compound  space group  functional  result
ZrTi2Ni2Pd2As4  Pm, no. 6  DFT-r2SCAN  distance between the nearest nickel and arsenic atoms 2.37 angstrom; distance between the nearest palladium and arsenic atoms 2.45 angstrom; distance between the nearest titanium and arsenic atoms 2.49 angstrom; distance between the nearest zirconium and arsenic atoms 2.69 angstrom
intermetallic Zn3GaAl3  P63/m, no. 176  DFT-r2SCAN  distance between the nearest zinc and aluminum atoms 2.70 angstrom; distance between the nearest gallium and aluminum atoms 2.77 angstrom